With r2SCAN+rVV10, we obtain for the band of the B-O stretch of O bonded to B and Hf (mixed with the B-O stretch of OH bonded to B and Hf; B-O stretch of O bonded to B and Si; one mode per cell) at the reacting site after the step B-O-H* + HfCl4 → B-O-HfCl3* + HCl (earlier: BCl3 binds at O-H and loses Cl as HCl, then H2O replaces the grafted group's Cl with OH, releasing HCl (twice)) on (101) surface of α-cristobalite SiO2 with 4.9 Q³ silanols/nm² (1.6 nm² surface cell) (remark: the product may have lower forms) an average bond length for the stretching mode of 1.344 Å, a Cartesian spring constant between the bonded atoms along the internuclear axis of 31.7 eV/Å² and a fraction of the band's vibrational character from the assigned motion of 46 %.